First-principles data

When hexagonal Ag₃Gd₃GeSi₂ (P6̄2m) is calculated with PBEsol+SOC, the magnetic moment is 2.33 μB/atom.
We ran DFT (r2SCAN) on Na2LaYS4 (P2/m) and found that its formation energy is -2.15 eV/atom.
When tetragonal Co₅Ni₄Ti (P4/mmm) is calculated with DFT (PBEsol), the magnetic moment is 0.89 μB/atom.
When PdInF6 (P-1) (+2.4% uniaxial strain along [100]) is calculated with BEEF-vdW (remark: doubtful: the average over energy may be far from the value at the Fermi level itself, and can even change the other way), the density of states within about 0.2 eV of the Fermi level is 0.591 states/eV per atom.
We ran SOGGA11 on TiHf2VO8 (C222) and found that its magnetic moment is 0.08 μB/atom.
When monoclinic AlGaN₂ (Cm) (ε_biax = +1.5% in the (100) plane) is calculated with DFT (LDA), the electron effective mass is 0.24 m_e.
We ran DFT (PBEsol) on AlO (Imm2) (-2% biaxial strain in the (010) plane) (remark: doubtful) and found that its electron effective mass is 0.53 m_e.
We ran DFT (PBEsol) on orthorhombic CoGeSi (Pnma) and found that its formation energy is -0.20 eV/atom.
We ran WC on tetragonal Cd₅Se₄Te (I4/mmm) and found that its density of states within about 0.2 eV of the Fermi level is 0.306 states/eV per atom.
We ran TM on monoclinic Ge₆S₂SeTe₃ (C2/m) (remark: doubtful: the gap is so narrow that the bands may be inverted) and found that its electron effective mass is 0.09 m_e.
We ran SevenNet-l3i5 (machine-learned potential) on orthorhombic BSb₂Ti₂Zr₄ (Amm2) (ε_biax = -1% in the (100) plane) and found that its energy relative to the unstrained cell is 1.370 meV/atom and its mean in-plane stress, positive in tension is -1.118 GPa.
We ran DFT (r2SCAN) on Sc4AsSb2Bi (P2/m) (at 1.5 GPa) and found that its longest distance from As to its first shell of neighbours is 2.812 Å and its change in volume is -1.981 %.
When orthorhombic Cu₂MgO₄Zn (Pmm2) (at the lattice parameters of MgSn₂ZnO₄) is calculated with hybrid DFT (HSE06), the largest spin moment on one atom is 0.714 μB.
When α′-Ag₃In (Pm3̄m) (uniaxially strained by +2.4% along [111]) is calculated with DFT (r2SCAN), the density of states within about 0.2 eV of the Fermi level is 0.288 states/eV per atom, the mean Fermi velocity is 12.87 10⁵ m/s, the energy relative to the unstrained cell is 3.540 meV/atom and the uniaxial stress, positive in tension is 2.386 GPa.
When tetragonal As₃CsZn₄ (P4/mmm) is calculated with DFT (LDA), the formation energy is -0.28 eV/atom.
When trigonal CsKPdSi₂ (P3m1) (at the lattice parameters of CsRbPdSi₂) is calculated with DFT (r2SCAN), the theoretical band gap is 0.63 eV.
When trigonal Cr₂FeO₈Sr (P3̄m1) (uniaxially strained by +2% along [112̄0]) is calculated with DFT (r2SCAN), the lattice constant a is 5.381 Å, the lattice constant c is 6.737 Å, the density is 3.633 g/cm³, the mean distance to the nearest neighbour is 1.754 Å, the shortest distance from O to its first shell of neighbours is 1.621 Å and the longest distance from O to its first shell of neighbours is 1.669 Å.
When orthorhombic Ga₃Sc₂ (Immm) (ε_biax = +1% in the (100) plane) is calculated with DFT (r2SCAN), the volume is 19.0 Å³/atom.
When rhombohedral AlCo₃Sc₂ (R3̄m) is calculated with DFT (PBEsol), the bulk modulus is 150 GPa.
We ran DFT (r2SCAN) on rhombohedral AsAu₂Se (R3̄m) and found that its density of states within about 0.2 eV of the Fermi level is 0.420 states/eV per atom and its mean Fermi velocity is 8.543 10⁵ m/s.
When monoclinic MgSe₆Sn₅ (C2/m) (+3.6% shear, axes [100] and [010]) is calculated with DFT (r2SCAN), the energy relative to the unstrained cell is 2.296 meV/atom and the shear stress is 0.800 GPa.
When orthorhombic Ca₂Cu₄GeS₈Si (Amm2) is calculated with DFT (r2SCAN) (remark: doubtful), the electron effective mass is 1.02 m_e.
When Cu2InMnSe4 (I-42m) is calculated with DFT (LDA) (remark: doubtful: it includes the strain energy of another functional's geometry), the formation energy is -0.18 eV/atom.
When Ba2LaTaO6 (R-3) (+0.75% uniaxial strain along [1-100]) is calculated with DFT (PBEsol), the volume is 15.9 Å³/atom.
We ran DFT (r2SCAN) on tetragonal Ga₂MgRh₄Zn (P4/mmm) (P4/mmm ordering, 33% unlike pairs) and found that its density of states within about 0.4 eV of the Fermi level is 0.286 states/eV per atom and its energy relative to the P4/mmm order with 100% unlike pairs is 16.65 meV/atom.
When CdGa4Bi4Se (R3m) (at 2 GPa) is calculated with PET-OMat-S (machine-learned potential), the volume is 31.5 Å³/atom.
We ran DFT (PBEsol) on orthorhombic Sb₃TeY₄ (Pmm2) and found that its density of states within about 0.2 eV of the Fermi level is 0.357 states/eV per atom.
We ran HSE03 on tetragonal Cu₃Fe (I4/mmm) and found that its volume is 12.5 Å³/atom.
We ran DFT (PBEsol) on tetragonal CoIr₉Ru₂ (P4/mmm) (ε_biax = +1.2% in the (001) plane) and found that its volume is 13.8 Å³/atom.
We ran rev-vdW-DF2 on CaPbTl2Se2I2 (R3m) and found that its formation energy is -1.04 eV/atom.
We ran MACE-MPA-0 (machine-learned potential) on tetragonal Fe₅Si₇ (I4mm) and found that its elastic constant C44 is 90.10 GPa, its Poisson's ratio (Hill average) is 0.264, its longitudinal speed of sound in a polycrystal is 7.060 km/s, its transverse speed of sound in a polycrystal is 3.999 km/s and its elastic Debye temperature is 567.1 K.
We ran SevenNet-0+D3(BJ) (machine-learned potential) on monoclinic C₂H₉N₄O₄Sb (Cc) (remark: without LO-TO splitting) and found that its highest zone-center phonon is 3365 cm-1.